Computed values

According to r2SCAN+rVV10, the (110) surface of Ti3FeN in Cmcm (5.7 Å film) has a work function of 3.1 eV.
According to BEEF-vdW, a neutral Ge-site vacancy (V<sub>Ge</sub>) (6-fold site) in monoclinic SnGe<sub>3</sub>Si<sub>2</sub>N<sub>8</sub> in C2/m (28 atoms per supercell, pure elements as reference) (remark: doubtful: it includes the strain energy of another functional's geometry) has an energy of formation of 5.8 eV.
At the DFT-HSE06 level, a neutral Zn-site vacancy (V<sub>Zn</sub>) in tetragonal TiCu<sub>3</sub>Zn<sub>4</sub> in P4/mmm (32-atom supercell) shows a DOS within ~0.4 eV of E<sub>F</sub> of 0.406 states/eV per atom.
At the PBEsol+DMFT level, Cu incorporated on the Ni sublattice (Cu<sub>Ni</sub>) in tetragonal Pt<sub>5</sub>NiP in P4/mmm (1 out of 4) shows a highest long-lived on-site d-electron moment in the paramagnetic (PM) phase of 0.561 Bohr magnetons and a largest equal-time local magnetic moment of any d shell of 1.068 Bohr magnetons.
According to PET-MAD-S 1.6 (machine-learned potential), Ga incorporated on the Al sublattice (Ga<sub>Al</sub>) (next to 5 Al, 4 Ni, 4 Ru and 1 Ti) in tetragonal TiRu<sub>2</sub>NiAl<sub>2</sub> in P4mm (1 out of 8) has a substitution energy E<sub>sub</sub> of 0.6 eV.
According to DFT-r2SCAN, Li incorporated on the Ru sublattice (Li<sub>Ru</sub>) in CsCl-type RuSi in Pm-3m (1 out of 16) has a DOS within ~0.4 eV of E<sub>F</sub> of 0.184 states/eV per atom.
According to DFT-HSE06, neutral Cr on the Fe site (Cr<sub>Fe</sub>) in tetragonal Cr<sub>2</sub>FeGaN in P4/mmm (30 atoms per supercell, pure elements as reference) (remark: doubtful: it includes the strain energy of another functional's geometry) has an energy of formation of -0.4 eV.
At the LDA (VWN) level, tetragonal LaBi<sub>3</sub> in I4/mmm shows a DOS within ~0.2 eV of E<sub>F</sub> of 0.728 states/eV per atom and a mean carrier speed at the Fermi energy of 6.507 10⁵ m/s.